Computed values

AlH₃(N(CH₃)₃) on the Al/Co-terminated CoAl(110) surface was studied in detailed balance with unit sticking on optB88-vdW//rev-vdW-DF2 (remark: the same calculation in rev-vdW-DF2 missed its lab check on binding energies), where its log10 k_des(200 °C) in s⁻¹ equals -17.3, its log10 k_des(300 °C) in s⁻¹ equals -11.3 and its log10 k_des(400 °C) in s⁻¹ equals -7.2.
MoF5 adsorbed on Si-terminated tetragonal MoSi2(112) was studied in detailed balance with unit sticking on RPBE//rev-vdW-DF2 (remark: the same calculation in rev-vdW-DF2 missed its lab check on binding energies), where its log10 k_des(200 °C) in s⁻¹ equals 0.6, its log10 k_des(300 °C) in s⁻¹ equals 3.7 and its log10 k_des(400 °C) in s⁻¹ equals 5.8.
Within detailed balance with unit sticking on RPBE//rev-vdW-DF2, BHCl₂ on Ru(0001) (remark: the same calculation in rev-vdW-DF2 missed its lab check on binding energies) is found to have a log10 k_des(200 °C) in s⁻¹ of 6.2, a log10 k_des(300 °C) in s⁻¹ of 8.1 and a log10 k_des(400 °C) in s⁻¹ of 9.3.
HCHO adsorbed on Mo/N-terminated β-Mo2N(001) was studied in detailed balance with unit sticking on r2SCAN+rVV10//rev-vdW-DF2 (remark: the same calculation in rev-vdW-DF2 missed its lab check on binding energies), where its log10 k_des(200 °C) in s⁻¹ equals -9.2, its log10 k_des(300 °C) in s⁻¹ equals -4.6 and its log10 k_des(400 °C) in s⁻¹ equals -1.4.
CH₂CNH* on the Ni-terminated δ-Ni₂Si(100) surface (axes b < a < c) was studied in detailed balance with unit sticking on r2SCAN+rVV10//rev-vdW-DF2 (remark: the same calculation in rev-vdW-DF2 missed its lab check on binding energies), where its log10 k_des(200 °C) in s⁻¹ equals -5.6, its log10 k_des(300 °C) in s⁻¹ equals -1.6 and its log10 k_des(400 °C) in s⁻¹ equals 1.3.
Within detailed balance with unit sticking on rev-vdW-DF2, HCHO on Mo(321) (remark: this method missed its lab check on binding energies) is found to have a log10 k_des(200 °C) in s⁻¹ of -9.2, a log10 k_des(300 °C) in s⁻¹ of -4.6 and a log10 k_des(400 °C) in s⁻¹ of -1.4.
TiF₃ on Al-terminated γ-TiAl(110) was studied in detailed balance with unit sticking on r2SCAN+rVV10//rev-vdW-DF2 (remark: the same calculation in rev-vdW-DF2 missed its lab check on binding energies; the energy of spin polarization is rev-vdW-DF2's; the slab's lower magnetic state isn't used), where its log10 k_des(200 °C) in s⁻¹ equals -11.4, its log10 k_des(300 °C) in s⁻¹ equals -6.3 and its log10 k_des(400 °C) in s⁻¹ equals -2.7.
Within detailed balance with unit sticking on rev-vdW-DF2, SiH₂Cl₂ adsorbed on Si-terminated PtSi(011) (axes b < a < c) (remark: this method missed its lab check on binding energies) is found to have a log10 k_des(200 °C) in s⁻¹ of 12.4, a log10 k_des(300 °C) in s⁻¹ of 12.9 and a log10 k_des(400 °C) in s⁻¹ of 13.2.
Within detailed balance with unit sticking on r2SCAN+rVV10//rev-vdW-DF2, BH₂F on Rh(211) (remark: the same calculation in rev-vdW-DF2 missed its lab check on binding energies; some starts fell apart, so it may be short-lived; the slab's lower magnetic state isn't used) is found to have a log10 k_des(200 °C) in s⁻¹ of -9.8, a log10 k_des(300 °C) in s⁻¹ of -5.2 and a log10 k_des(400 °C) in s⁻¹ of -2.1.
Within detailed balance with unit sticking on rev-vdW-DF2, HCN adsorbed on the Ni/Si termination of NiSi(111) (remark: this method missed its lab check on binding energies) is found to have a log10 k_des(200 °C) in s⁻¹ of -4.6, a log10 k_des(300 °C) in s⁻¹ of -0.8 and a log10 k_des(400 °C) in s⁻¹ of 1.9.
Within detailed balance with unit sticking on RPBE//rev-vdW-DF2, IrF₆ adsorbed on the Al/Ir termination of IrAl(110) (remark: the same calculation in rev-vdW-DF2 missed its lab check on binding energies; the surface itself rearranges; some starts fell apart, so it may be short-lived) is found to have a log10 k_des(200 °C) in s⁻¹ of -10.1, a log10 k_des(300 °C) in s⁻¹ of -5.4 and a log10 k_des(400 °C) in s⁻¹ of -2.2.
SiI₃CH₂CHCH₂ adsorbed on the Co/Si termination of CoSi(100) was studied in detailed balance with unit sticking on optB88-vdW//rev-vdW-DF2 (remark: the same calculation in rev-vdW-DF2 missed its lab check on binding energies), where its log10 k_des(200 °C) in s⁻¹ equals -4.6, its log10 k_des(300 °C) in s⁻¹ equals -0.4 and its log10 k_des(400 °C) in s⁻¹ equals 2.5.
Within detailed balance with unit sticking on rev-vdW-DF2, Ir(EtCp)(chd) adsorbed on Ir(211) (chd: 1,3-cyclohexadiene) (remark: this method missed its lab check on binding energies) is found to have a log10 k_des(200 °C) in s⁻¹ of -33.9, a log10 k_des(300 °C) in s⁻¹ of -24.6 and a log10 k_des(400 °C) in s⁻¹ of -18.1.
WF₆ on Si-terminated tetragonal WSi₂(112) was studied in detailed balance with unit sticking on rev-vdW-DF2 (remark: this method missed its lab check on binding energies), where its log10 k_des(200 °C) in s⁻¹ equals 5.4, its log10 k_des(300 °C) in s⁻¹ equals 7.1 and its log10 k_des(400 °C) in s⁻¹ equals 8.2.
SiH₃OH/Mo₃Si(110) (Si-terminated) was studied in detailed balance with unit sticking on r2SCAN+rVV10//rev-vdW-DF2 (remark: the same calculation in rev-vdW-DF2 missed its lab check on binding energies), where its log10 k_des(200 °C) in s⁻¹ equals -0.2, its log10 k_des(300 °C) in s⁻¹ equals 2.8 and its log10 k_des(400 °C) in s⁻¹ equals 5.0.
Within detailed balance with unit sticking on rev-vdW-DF2, atomic Cl adsorbed on Si/Ti-terminated C54-TiSi2(131) (axes a < b < c) (remark: this method missed its lab check on binding energies) is found to have a log10 k_des(200 °C) in s⁻¹ of -31.3, a log10 k_des(300 °C) in s⁻¹ of -23.4 and a log10 k_des(400 °C) in s⁻¹ of -17.9.
cod adsorbed on Si-terminated IrSi(011) (axes b < a < c) (cod: 1,5-cyclooctadiene) was studied in detailed balance with unit sticking on rev-vdW-DF2 (remark: this method missed its lab check on binding energies), where its log10 k_des(200 °C) in s⁻¹ equals 0.4, its log10 k_des(300 °C) in s⁻¹ equals 3.7 and its log10 k_des(400 °C) in s⁻¹ equals 6.1.
Within detailed balance with unit sticking on rev-vdW-DF2, SiCl2F2 adsorbed on Ru/Si-terminated CsCl-type RuSi(110) (remark: this method missed its lab check on binding energies) is found to have a log10 k_des(200 °C) in s⁻¹ of 13.1, a log10 k_des(300 °C) in s⁻¹ of 13.5 and a log10 k_des(400 °C) in s⁻¹ of 13.7.
CH₃I/RuAl(100) (Al-terminated) was studied in detailed balance with unit sticking on r2SCAN+rVV10//rev-vdW-DF2 (remark: the same calculation in rev-vdW-DF2 missed its lab check on binding energies), where its log10 k_des(200 °C) in s⁻¹ equals 9.8, its log10 k_des(300 °C) in s⁻¹ equals 10.6 and its log10 k_des(400 °C) in s⁻¹ equals 11.1.
adsorbed cyclic CH(SiH₃)CHCHCHCH on the CoSi₂(110) surface exposing both Co and Si was studied in detailed balance with unit sticking on optB88-vdW//rev-vdW-DF2 (remark: the same calculation in rev-vdW-DF2 missed its lab check on binding energies), where its log10 k_des(200 °C) in s⁻¹ equals 4.6, its log10 k_des(300 °C) in s⁻¹ equals 7.0 and its log10 k_des(400 °C) in s⁻¹ equals 8.7.
CH₃NCH₂/TaSi₂(101̄2) (Si-terminated) was studied in detailed balance with unit sticking on rev-vdW-DF2 (remark: this method missed its lab check on binding energies), where its log10 k_des(200 °C) in s⁻¹ equals -1.5, its log10 k_des(300 °C) in s⁻¹ equals 2.0 and its log10 k_des(400 °C) in s⁻¹ equals 4.3.
Al(acac)Cl2 adsorbed on Al-terminated θ-CuAl2(001) (acac: acetylacetonate) was studied in detailed balance with unit sticking on r2SCAN+rVV10//rev-vdW-DF2 (remark: the same calculation in rev-vdW-DF2 missed its lab check on binding energies; an adsorbate has partly split), where its log10 k_des(200 °C) in s⁻¹ equals -2.2, its log10 k_des(300 °C) in s⁻¹ equals 1.6 and its log10 k_des(400 °C) in s⁻¹ equals 4.2.
Within detailed balance with unit sticking on optB88-vdW//rev-vdW-DF2, NbCl₃/NbSi₂(101̄2) (Si-terminated) (remark: the same calculation in rev-vdW-DF2 missed its lab check on binding energies; the surface itself rearranges) is found to have a log10 k_des(200 °C) in s⁻¹ of -25.1, a log10 k_des(300 °C) in s⁻¹ of -17.4 and a log10 k_des(400 °C) in s⁻¹ of -12.1.
Within detailed balance with unit sticking on rev-vdW-DF2, CH₃F adsorbed on the N-terminated (101̄1) surface of ε-TaN (remark: this method missed its lab check on binding energies) is found to have a log10 k_des(200 °C) in s⁻¹ of 7.3, a log10 k_des(300 °C) in s⁻¹ of 8.6 and a log10 k_des(400 °C) in s⁻¹ of 9.5.
CH₃C(CH₂)NCCH₂/NiSi₂(111) (Si-terminated) was studied in detailed balance with unit sticking on optB88-vdW//rev-vdW-DF2 (remark: the same calculation in rev-vdW-DF2 missed its lab check on binding energies), where its log10 k_des(200 °C) in s⁻¹ equals -5.3, its log10 k_des(300 °C) in s⁻¹ equals -0.9 and its log10 k_des(400 °C) in s⁻¹ equals 2.1.
AlF adsorbed on the Al/Rh termination of RhAl(110) was studied in detailed balance with unit sticking on RPBE//rev-vdW-DF2 (remark: the same calculation in rev-vdW-DF2 missed its lab check on binding energies), where its log10 k_des(200 °C) in s⁻¹ equals -11.1, its log10 k_des(300 °C) in s⁻¹ equals -6.5 and its log10 k_des(400 °C) in s⁻¹ equals -3.2.
Within detailed balance with unit sticking on optB88-vdW//rev-vdW-DF2, Al(CH₃CH(CH₂)CH₃)F₂(ads) on Al₃Ti(110) with outermost Al layer (remark: the same calculation in rev-vdW-DF2 missed its lab check on binding energies) is found to have a log10 k_des(200 °C) in s⁻¹ of -3.2, a log10 k_des(300 °C) in s⁻¹ of 0.5 and a log10 k_des(400 °C) in s⁻¹ of 3.1.
Within detailed balance with unit sticking on r2SCAN+rVV10//rev-vdW-DF2, NCCHO on Cu(111) (remark: the same calculation in rev-vdW-DF2 missed its lab check on binding energies) is found to have a log10 k_des(200 °C) in s⁻¹ of 5.5, a log10 k_des(300 °C) in s⁻¹ of 7.5 and a log10 k_des(400 °C) in s⁻¹ of 8.8.
Within detailed balance with unit sticking on r2SCAN+rVV10//rev-vdW-DF2, SiH4 adsorbed on W(110) (remark: the same calculation in rev-vdW-DF2 missed its lab check on binding energies) is found to have a log10 k_des(200 °C) in s⁻¹ of -17.7, a log10 k_des(300 °C) in s⁻¹ of -11.8 and a log10 k_des(400 °C) in s⁻¹ of -7.7.